Computed values

Task: estimate the PBEsol ΔSCF on r2SCAN geometries result for Y on the Si site (Y_Si) in beta-Si₃N₄ [P6₃/m] (charge -1, atom: N with 2 Si at 1.65 Å and 1 Y at 2.10 Å, 2.1 Å from the defect) (remark: such values missed their lab check).
Answer: N 1s core-level shift relative to the same site in the perfect crystal -2.00 eV and N 1s core-level shift with respect to the site-averaged pristine bulk value -1.90 eV